First-principles data

When a Ge(Al) center in Al1 Nb1 O6 Sr2 (space group Fm3̄m) (1 in 4) is calculated with DFT (PBEsol), the ΔE_sub is 5.12 eV.

We ran mBEEF on a Pb(Pt) center (11-fold site) in Pt2 Si1 (space group P31m) (1 in 18) (remark: doubtful: it includes the strain energy of another functional's geometry) and found that its ΔE_sub is 2.69 eV.